Q: What does r2SCAN give for CsSnF3 (R3m)?
A: The theoretical least direct gap is 3.66 eV.

Task: estimate the r2SCAN result for Ag3Bi4O12 (R-3).
Answer: theoretical band gap 0.00 eV

Task: estimate the r2SCAN result for Na5Y4Si4O17 (I-4).
Answer: shear modulus 53 GPa and Young's modulus 138 GPa

Task: estimate the HSE06 result for NaCaSb (Pnma).
Answer: theoretical least direct gap 1.85 eV and theoretical band gap with spin-orbit coupling 1.56 eV